Computed values

When Al(C2H5)3 adsorbed on Al-terminated RuAl(100) precovered with 2.5 acac per nm² (1.61 nm² cell, acac: acetylacetonate) is calculated with rev-vdW-DF2, the q<sub>ads</sub> (Bader) is -0.35 e, the ΔΦ<sub>ads</sub> is -0.05 eV and the ω<sub>max</sub> of the adsorbate (harmonic) is 3024 cm-1.

When HfCp2Me2 adsorbed on bare β-Mo2N(001) (non-dissociative adsorption, θ = 0.69 nm⁻²) is calculated with r2SCAN+rVV10 (remark: partly dissociated, with a bond stretched by over 18%; the surface is metastable, as it has a lower form), the adsorbate net charge from Bader analysis is -1.11 e and the change in work function on adsorption (ΔΦ) is -0.40 eV.

We ran r2SCAN+rVV10 on CH<sub>2</sub>F<sub>2</sub> adsorbed on Ru(0001) bearing a monolayer H overlayer in fcc hollows (non-dissociative adsorption, θ = 0.99 nm⁻²) and found that its adsorbate net charge from Bader analysis is -0.03 e and its change in work function on adsorption (ΔΦ) is -0.30 eV.

We ran rev-vdW-DF2 on MoBr<sub>2</sub> on Mo(111) and found that its q<sub>ads</sub> (Bader) is -0.71 e, its Δφ on adsorption at 1.2 nm² per adsorbate is 0.37 eV and its ω<sub>max</sub> of the adsorbate (harmonic) is 224 cm-1.

When SiHF on the Ru/Si-terminated CsCl-type RuSi(110) surface is calculated with rev-vdW-DF2, the q<sub>ads</sub> (Bader) is 0.25 e, the Δφ on adsorption at 0.97 nm² per adsorbate is 0.28 eV and the ω<sub>max</sub> of the adsorbate (harmonic) is 2086 cm-1.

We ran r2SCAN+rVV10 on Hf(NEtMe)4 adsorbed on 4H-SiC(0001), with one OH on each top Si atom (non-dissociative adsorption, θ = 0.56 nm⁻²) (remark: an idealized termination) and found that its adsorbate net charge from Bader analysis is 0.04 e and its vacuum level shift upon adsorption is -0.10 eV.

We ran r2SCAN+rVV10 on BuNH2 adsorbed on bare monoclinic WO3(001) (coverage 0.92 per nm², intact) and found that its adsorbate net charge from Bader analysis is 0.16 e and its vacuum level shift upon adsorption is -0.75 eV.

When SiHMe3 adsorbed on bare anatase TiO2(101) (non-dissociative adsorption, θ = 0.86 nm⁻²) is calculated with r2SCAN+rVV10, the adsorbate net charge from Bader analysis is 0.06 e and the vacuum level shift upon adsorption is -0.61 eV.